Calculated properties

r2SCAN+SOC predicts that the (0001) surface of Mg4PdAu2 (R-3m) (7.3 Å film) has an E<sub>surf</sub> of 0.9 J/m2. rVV10 gives a Ga dopant on a Sn site (next to 2 S and 4 Se) in Ti<sub>2</sub>Sn<sub>3</sub>S<sub>4</sub>Se<sub>6</sub> (P1, triclinic) (1 in 6) a lattice parameter a of 3.686 Å, a lattice parameter b of 8.912 Å, a unit-cell parameter c of 11.50 Å, a ⟨d⟩ from the doped site to its 6 NNs of 2.673 Å and a volumetric strain based on volume per atom of -1.624 %.